DFT results

amorphous Al2O3 with 7.2 OH per 100 Å² of surface, reaction O-H* + MoO2Cl2 → O-MoO2Cl* + HCl at a full inhibitor layer of acetylacetone (enol) (bound by Hacac + OH* → C5H7O2* + H2O; 3.6 per nm²), less one molecule per cell,, 1.11 nm² supercell, gas pressure 10 Pa; transition-state theory on HSE06-D3(BJ)//r²SCAN+rVV10 (remark: not checked against measurements; from a constrained structure, not a true saddle; one patch of a glass that a learned potential made; the slab has a lower form; the top may be a constrained point on the way into the layer; with estimated vibrations); Arrhenius activation energy of the reaction from the adsorbed state at 400 °C 0.21 eV; log10 γ (γ = reaction probability per collision) at 400 °C -4.3
bare Cu(111), reaction [C5H4N]* + Ru(PhEt)(Et-chd) → [C5H4N]Ru(PhEt)* + Et-chd (Ru(PhEt)(Et-chd) = (1-ethyl-1,4-cyclohexadiene)(ethylbenzene)ruthenium) at a full inhibitor layer of pyridine (bound by pyridine → C5H4N* + ½ H2; 4.7 per nm²), less one molecule per cell,, 1.48 nm² cell, gas at 10 Pa; transition-state theory on rev-vdW-DF2//r²SCAN+rVV10 (remark: not checked against measurements; from a constrained structure, not a true saddle; with estimated vibrations); Arrhenius activation energy of the reaction from the adsorbed state at 250 °C 2.81 eV; log10 of the rate constant from the adsorbed state in s⁻¹ at 250 °C -11.2; log10 γ (γ = reaction probability per collision) at 250 °C -23.7
hydroxylated monoclinic ZrO2(-111) with 4.5 bridging OH nm⁻², reaction [C4H8O]H* + MoCl5 → [C4H8O]MoCl4* + HCl at a full inhibitor layer of butanal (bound by butanal + H* → C4H9O*; 3.0 per nm²), less one molecule per cell,, surface cell area 1.33 nm²; r²SCAN+rVV10 (remark: other bonds change too); reacting H–Cl bond distance at the saddle point 1.93 Å; reacting Mo–O bond distance at the saddle point 1.88 Å; reacting O–H bond distance at the saddle point 1.03 Å; reacting Mo–Cl bond distance at the saddle point 4.03 Å
aminated (001) facet of monoclinic HfO2 with bridge sites occupied by NH2 at 3.8 groups/nm² and OH at 3.8 groups/nm², HfCl4 adsorbed on a full inhibitor layer of aniline (bound by aniline + NH2* → C6H6N* + NH3; 3.8 per nm²), surface cell area 1.06 nm²; transition-state theory on ωB97M-V//r²SCAN+rVV10 (remark: not checked against measurements; the slab has a lower form; with estimated vibrations); Arrhenius parameter Ea of molecular desorption at 250 °C 1.23 eV; log10[k_des,mol (s⁻¹)] at 150 °C 3.1; log10[k_des,mol (s⁻¹)] at 250 °C 5.9; log10[k_des,mol (s⁻¹)] at 350 °C 7.8
model SiOCH: methylated a-SiO2, 2.8 Si-CH3 nm⁻², 1.4 OH nm⁻², dimethylamine adsorbed on a full inhibitor layer of (dimethylamino)trimethylsilane (bound by SiMe3(NMe2) + H* → SiC3H9* + C2H7N; 0.7 per nm²), 1.45 nm² supercell, gas pressure 10 Pa; transition-state theory on rev-vdW-DF2//r²SCAN+rVV10 (remark: r2SCAN+rVV10 missed its lab check on layers' densities and losses; one patch of a glass that a learned potential made; the slab may have a lower form); log₁₀ of the equilibrium fractional surface coverage of the undissociated molecule at 250 °C, reactions excluded -8.9
clean (110) facet of W, reaction [C4H9S]* + MoCl5 → Cl* + [C4H9S]MoCl4 at a full inhibitor layer of butanethiol (bound by BuSH → C4H9S* + ½ H2; 6.1 per nm²), 1.48 nm² supercell, gas pressure 10 Pa; transition-state theory on rev-vdW-DF2//r²SCAN+rVV10 (remark: not checked against measurements; each molecule is taken to wait as the bound ion; from a constrained structure, not a true saddle; the adsorbed precursor is ionized, so this holds only at about one per cell; the top may be a constrained point on the way into the layer; with estimated vibrations); Arrhenius activation energy of the reaction from the adsorbed state at 400 °C 3.49 eV; log10 of the rate constant from the adsorbed state in s⁻¹ at 400 °C -14.4
bare TiN(100) slab, reaction HfCl4 → HfCl3* + Cl* at a full inhibitor layer of butanal (bound by butanal → C4H7O* + ½ H2; 5.6 per nm²), less one molecule per cell,, 1.78 nm² supercell, gas pressure 10 Pa; transition-state theory on r²SCAN+rVV10 (remark: not checked against measurements; from a constrained structure, not a true saddle; other bonds change too; the top may be a constrained point on the way into the layer; with estimated vibrations); log₁₀ of the net reaction rate per surface site (s⁻¹) at 150 °C, side reactions ignored -3.6; log₁₀ of the net reaction rate per surface site (s⁻¹) at 250 °C, side reactions ignored -3.0; log₁₀ of the net reaction rate per surface site (s⁻¹) at 350 °C, side reactions ignored -2.6
amorphous WO3 with 4.1 OH per nm² (a model of tungsten's native oxide), carrying the product of O-H* + Ru(acac)2(CO)2 → O-Ru(acac)(CO)2* + Hacac, reaction Ru(acac)(CO)2* + H2 → RuH(CO)2* + Hacac, 1.46 nm² cell, gas at 10 Pa; transition-state theory on ωB97M-V//r²SCAN+rVV10 (remark: not checked against measurements; one patch of a glass that a learned potential made; the precursor's own reaction is doubtful); 250 °C desorption rate constant of the gaseous product, as log10(k/s⁻¹) 12.6